DFT results

Compound, Symmetry, Case, Theory, Remark, CQ(⁶⁹Ga) [MHz], Spin-up minus spin-down electron count in the atom's Voronoi cell [electrons]
wurtzite GaN, P63mc, "interstitial Ti, charge +2, spin 1, about C3v symmetry, nucleus: Ga with 4 N at 1.82 to 2.12 Å and 1 Ti at 2.34 Å, 2.34 Å from the atom with the most spin, mean of 3 alike", DD-PBE0 on HSE06 geometries, -, -63.9, 0.041
monoclinic Ga₂O₃, -, "vacancy–germanium defect pair (V_Ga–Ge_Ga), charge -1, spin 1/2, on the Ga site with 4 O at a mean 1.84 Å and the Ga site with 4 O at a mean 1.84 Å, about Cs symmetry, nucleus: Ga with 6 O at 1.91 to 2.05 Å, 2.05 Å from the atom with the most spin, mean of 2 alike", r²SCAN on HSE06 geometries, this charge is never the stable one, 11.1, -0.006